First-principles data

* La3Fe2B2N3 (space group I4/mmm): HSE06 hybrid DFT (remark: doubtful: it includes the strain energy of another functional's geometry) ΔE_f -0.9 eV/atom